Computed values

monoclinic AgBiP2O7 (space group P21/c) by r2SCAN shifted to the HSE06 gap -> photon energy hν at the 1 per micron onset of direct absorption 5.04 eV, computed absorption onset relative to the band gap 0.26 eV, photon energy hν at the 10 per micron onset of direct absorption 6.20 eV, direct-transition absorption coefficient α(589 nm) 0.00 per μm, ideal solar cell efficiency η (thickness L = 0.5 μm, direct absorption) 0.0 %
triclinic Tl2HCl3 (space group P-1) by r2SCAN+rVV10 shifted to the HSE06 gap -> photon energy hν at the 1 per micron onset of direct absorption 4.34 eV, computed absorption onset relative to the band gap 0.08 eV, photon energy hν at the 10 per micron onset of direct absorption 4.80 eV, direct-transition absorption coefficient α(589 nm) 0.00 per μm, ideal solar cell efficiency η (thickness L = 0.5 μm, direct absorption) 0.0 %
trigonal KNaPuCl6 (space group P-31c) by r2SCAN+rVV10 shifted to the HSE06 gap -> photon energy hν at the 1 per micron onset of direct absorption 2.98 eV, computed absorption onset relative to the band gap 0.10 eV, photon energy hν at the 10 per micron onset of direct absorption 4.10 eV, direct-transition absorption coefficient α(589 nm) 0.00 per μm, ideal solar cell efficiency η (thickness L = 0.5 μm, direct absorption) 2.2 %
monoclinic ordered Rb2Ge0.5Si0.5O3 (space group Cm) by r2SCAN shifted to the HSE06 gap -> photon energy hν at the 1 per micron onset of direct absorption 5.83 eV, computed absorption onset relative to the band gap 0.70 eV, photon energy hν at the 10 per micron onset of direct absorption 6.61 eV, direct-transition absorption coefficient α(589 nm) 0.00 per μm, ideal solar cell efficiency η (thickness L = 0.5 μm, direct absorption) 0.0 %
monoclinic ordered CsLiPS3 (space group C2/m) by r2SCAN+rVV10 shifted to the HSE06 gap -> photon energy hν at the 1 per micron onset of direct absorption 3.93 eV, computed absorption onset relative to the band gap 0.28 eV, photon energy hν at the 10 per micron onset of direct absorption 4.68 eV, direct-transition absorption coefficient α(589 nm) 0.00 per μm, ideal solar cell efficiency η (thickness L = 0.5 μm, direct absorption) 0.1 %
CsTl2Cu2F7 (space group Immm) by r2SCAN shifted to the HSE06 gap -> photon energy hν at the 1 per micron onset of direct absorption 3.68 eV, computed absorption onset relative to the band gap 0.06 eV, photon energy hν at the 10 per micron onset of direct absorption 4.50 eV, direct-transition absorption coefficient α(589 nm) 0.00 per μm, ideal solar cell efficiency η (thickness L = 0.5 μm, direct absorption) 0.6 %
tetragonal Ca3Fe2O5Br2 (space group I4/mmm) by r2SCAN+U+rVV10 shifted to the HSE06 gap -> photon energy hν at the 1 per micron onset of direct absorption 3.87 eV, computed absorption onset relative to the band gap 0.19 eV, photon energy hν at the 10 per micron onset of direct absorption 4.03 eV, direct-transition absorption coefficient α(589 nm) 0.00 per μm, ideal solar cell efficiency η (thickness L = 0.5 μm, direct absorption) 0.2 %
NiMnIn2O6 (space group P21/c) by r2SCAN+U shifted to the HSE06 gap -> photon energy hν at the 1 per micron onset of direct absorption 3.02 eV, computed absorption onset relative to the band gap 0.28 eV, photon energy hν at the 10 per micron onset of direct absorption 3.23 eV, direct-transition absorption coefficient α(589 nm) 0.00 per μm, ideal solar cell efficiency η (thickness L = 0.5 μm, direct absorption) 4.3 %
monoclinic RbBe2F5 (space group C2) by r2SCAN shifted to the HSE06 gap -> photon energy hν at the 1 per micron onset of direct absorption 9.72 eV, computed absorption onset relative to the band gap 0.12 eV, photon energy hν at the 10 per micron onset of direct absorption 10.88 eV, direct-transition absorption coefficient α(589 nm) 0.00 per μm, ideal solar cell efficiency η (thickness L = 0.5 μm, direct absorption) 0.0 %
monoclinic Rb2CaBe2Se4 (space group C2/m) by r2SCAN+rVV10 shifted to the HSE06 gap -> photon energy hν at the 1 per micron onset of direct absorption 3.75 eV, computed absorption onset relative to the band gap 0.44 eV, photon energy hν at the 10 per micron onset of direct absorption 4.51 eV, direct-transition absorption coefficient α(589 nm) 0.00 per μm, ideal solar cell efficiency η (thickness L = 0.5 μm, direct absorption) 0.8 %
NaCe(CO3)2 (space group Pmc21) by r2SCAN+U shifted to the HSE06 gap -> photon energy hν at the 1 per micron onset of direct absorption 4.76 eV, computed absorption onset relative to the band gap 0.08 eV, photon energy hν at the 10 per micron onset of direct absorption 7.67 eV, direct-transition absorption coefficient α(589 nm) 0.00 per μm, ideal solar cell efficiency η (thickness L = 0.5 μm, direct absorption) 0.0 %
monoclinic Cs2CeCl4F2 (space group C2/m) by r2SCAN+rVV10 shifted to the HSE06 gap -> photon energy hν at the 1 per micron onset of direct absorption 3.59 eV, computed absorption onset relative to the band gap 0.19 eV, photon energy hν at the 10 per micron onset of direct absorption 3.65 eV, direct-transition absorption coefficient α(589 nm) 0.00 per μm, ideal solar cell efficiency η (thickness L = 0.5 μm, direct absorption) 1.0 %
monoclinic YWO4Br (space group C2/m) by r2SCAN shifted to the HSE06 gap -> photon energy hν at the 1 per micron onset of direct absorption 4.25 eV, computed absorption onset relative to the band gap 0.90 eV, photon energy hν at the 10 per micron onset of direct absorption 5.28 eV, direct-transition absorption coefficient α(589 nm) 0.00 per μm, ideal solar cell efficiency η (thickness L = 0.5 μm, direct absorption) 0.1 %
triclinic PbBe2(BO3)2 (space group P-1) by r2SCAN shifted to the HSE06 gap + spin-orbit coupling -> photon energy hν at the 1 per micron onset of direct absorption 4.89 eV, computed absorption onset relative to the band gap 0.37 eV, photon energy hν at the 10 per micron onset of direct absorption 4.95 eV, direct-transition absorption coefficient α(589 nm) 0.00 per μm, ideal solar cell efficiency η (thickness L = 0.5 μm, direct absorption) 0.0 %
Rb2SbCl3F2 (space group P-1) by r2SCAN+rVV10 shifted to the HSE06 gap -> photon energy hν at the 1 per micron onset of direct absorption 4.32 eV, computed absorption onset relative to the band gap 0.58 eV, photon energy hν at the 10 per micron onset of direct absorption 4.39 eV, direct-transition absorption coefficient α(589 nm) 0.00 per μm, ideal solar cell efficiency η (thickness L = 0.5 μm, direct absorption) 0.0 %
monoclinic CsErP2O7 (space group P21/c) by r2SCAN shifted to the HSE06 gap (remark: 4f levels left out) -> photon energy hν at the 1 per micron onset of direct absorption 8.14 eV, computed absorption onset relative to the band gap 1.18 eV, photon energy hν at the 10 per micron onset of direct absorption 8.54 eV, direct-transition absorption coefficient α(589 nm) 0.00 per μm, ideal solar cell efficiency η (thickness L = 0.5 μm, direct absorption) 0.0 %
monoclinic Rb2(AsF6)F2 (space group C2/m) by r2SCAN shifted to the HSE06 gap -> photon energy hν at the 1 per micron onset of direct absorption 4.60 eV, computed absorption onset relative to the band gap 0.21 eV, photon energy hν at the 10 per micron onset of direct absorption 5.26 eV, direct-transition absorption coefficient α(589 nm) 0.00 per μm, ideal solar cell efficiency η (thickness L = 0.5 μm, direct absorption) 0.0 %
triclinic C22H28N2O4 (space group P-1) by r2SCAN+rVV10 shifted to the HSE06 gap -> photon energy hν at the 1 per micron onset of direct absorption 3.60 eV, computed absorption onset relative to the band gap 0.06 eV, photon energy hν at the 10 per micron onset of direct absorption 3.64 eV, direct-transition absorption coefficient α(589 nm) 0.00 per μm, ideal solar cell efficiency η (thickness L = 0.5 μm, direct absorption) 0.9 %
monoclinic C4H8CuN2O4 (space group P21/c) by r2SCAN+rVV10 shifted to the HSE06 gap -> photon energy hν at the 1 per micron onset of direct absorption 4.16 eV, computed absorption onset relative to the band gap 0.12 eV, photon energy hν at the 10 per micron onset of direct absorption 5.51 eV, direct-transition absorption coefficient α(589 nm) 0.00 per μm, ideal solar cell efficiency η (thickness L = 0.5 μm, direct absorption) 0.0 %
trigonal CsPbYCl6 (space group P312) by r2SCAN shifted to the HSE06 gap + spin-orbit coupling -> photon energy hν at the 1 per micron onset of direct absorption 4.64 eV, computed absorption onset relative to the band gap 0.06 eV, photon energy hν at the 10 per micron onset of direct absorption 4.71 eV, direct-transition absorption coefficient α(589 nm) 0.00 per μm, ideal solar cell efficiency η (thickness L = 0.5 μm, direct absorption) 0.0 %
monoclinic MnAl2I6Cl2 (space group C2/m) by r2SCAN+U+rVV10 shifted to the HSE06 gap -> photon energy hν at the 1 per micron onset of direct absorption 4.23 eV, computed absorption onset relative to the band gap 0.33 eV, photon energy hν at the 10 per micron onset of direct absorption 4.74 eV, direct-transition absorption coefficient α(589 nm) 0.00 per μm, ideal solar cell efficiency η (thickness L = 0.5 μm, direct absorption) 0.0 %
monoclinic Y2NBr2Cl (space group C2/m) by r2SCAN+rVV10 shifted to the HSE06 gap -> photon energy hν at the 1 per micron onset of direct absorption 3.59 eV, computed absorption onset relative to the band gap 0.66 eV, photon energy hν at the 10 per micron onset of direct absorption 4.83 eV, direct-transition absorption coefficient α(589 nm) 0.00 per μm, ideal solar cell efficiency η (thickness L = 0.5 μm, direct absorption) 0.7 %
Ba3LaIrO6 (space group R-3c) by r2SCAN shifted to the HSE06 gap -> photon energy hν at the 1 per micron onset of direct absorption 3.14 eV, computed absorption onset relative to the band gap 0.22 eV, photon energy hν at the 10 per micron onset of direct absorption 3.77 eV, direct-transition absorption coefficient α(589 nm) 0.00 per μm, ideal solar cell efficiency η (thickness L = 0.5 μm, direct absorption) 2.9 %
MnCr(PO4)2 (space group P1) by r2SCAN+U shifted to the HSE06 gap -> photon energy hν at the 1 per micron onset of direct absorption 2.82 eV, computed absorption onset relative to the band gap 0.06 eV, photon energy hν at the 10 per micron onset of direct absorption 3.16 eV, direct-transition absorption coefficient α(589 nm) 0.00 per μm, ideal solar cell efficiency η (thickness L = 0.5 μm, direct absorption) 6.6 %
monoclinic ordered PbZr0.75Ti0.25O3 (space group Cm) by r2SCAN shifted to the HSE06 gap -> photon energy hν at the 1 per micron onset of direct absorption 4.05 eV, computed absorption onset relative to the band gap 0.07 eV, photon energy hν at the 10 per micron onset of direct absorption 4.55 eV, direct-transition absorption coefficient α(589 nm) 0.00 per μm, ideal solar cell efficiency η (thickness L = 0.5 μm, direct absorption) 0.0 %
La2ZnMnO6 (space group C2/m) by r2SCAN+U shifted to the HSE06 gap -> photon energy hν at the 1 per micron onset of direct absorption 3.61 eV, computed absorption onset relative to the band gap 0.16 eV, photon energy hν at the 10 per micron onset of direct absorption 3.84 eV, direct-transition absorption coefficient α(589 nm) 0.00 per μm, ideal solar cell efficiency η (thickness L = 0.5 μm, direct absorption) 0.8 %
rhombohedral Sr2Mg(BO3)2 (space group R-3m) by r2SCAN shifted to the HSE06 gap -> photon energy hν at the 1 per micron onset of direct absorption 7.26 eV, computed absorption onset relative to the band gap 1.07 eV, photon energy hν at the 10 per micron onset of direct absorption 7.81 eV, direct-transition absorption coefficient α(589 nm) 0.00 per μm, ideal solar cell efficiency η (thickness L = 0.5 μm, direct absorption) 0.0 %
rhombohedral RbClF6 (space group R-3) by r2SCAN shifted to the HSE06 gap -> photon energy hν at the 1 per micron onset of direct absorption 4.63 eV, computed absorption onset relative to the band gap 0.04 eV, photon energy hν at the 10 per micron onset of direct absorption 4.63 eV, direct-transition absorption coefficient α(589 nm) 0.00 per μm, ideal solar cell efficiency η (thickness L = 0.5 μm, direct absorption) 0.0 %
CsH3P2O7·H2O (space group P-1) by r2SCAN shifted to the HSE06 gap -> photon energy hν at the 1 per micron onset of direct absorption 8.20 eV, computed absorption onset relative to the band gap 0.56 eV, photon energy hν at the 10 per micron onset of direct absorption 9.47 eV, direct-transition absorption coefficient α(589 nm) 0.00 per μm, ideal solar cell efficiency η (thickness L = 0.5 μm, direct absorption) 0.0 %
monoclinic B18H16S2 (space group P21/c) by r2SCAN+rVV10 shifted to the HSE06 gap -> photon energy hν at the 1 per micron onset of direct absorption 5.08 eV, computed absorption onset relative to the band gap 0.02 eV, photon energy hν at the 10 per micron onset of direct absorption 5.18 eV, direct-transition absorption coefficient α(589 nm) 0.00 per μm, ideal solar cell efficiency η (thickness L = 0.5 μm, direct absorption) 0.0 %
Y2Ge2O7 (space group P43212) by r2SCAN shifted to the HSE06 gap -> photon energy hν at the 1 per micron onset of direct absorption 5.87 eV, computed absorption onset relative to the band gap 0.04 eV, photon energy hν at the 10 per micron onset of direct absorption 6.72 eV, direct-transition absorption coefficient α(589 nm) 0.00 per μm, ideal solar cell efficiency η (thickness L = 0.5 μm, direct absorption) 0.0 %
Rb2YBiO4 (space group P2/m) by r2SCAN shifted to the HSE06 gap + spin-orbit coupling -> photon energy hν at the 1 per micron onset of direct absorption 3.01 eV, computed absorption onset relative to the band gap 0.46 eV, photon energy hν at the 10 per micron onset of direct absorption 3.69 eV, direct-transition absorption coefficient α(589 nm) 0.00 per μm, ideal solar cell efficiency η (thickness L = 0.5 μm, direct absorption) 3.6 %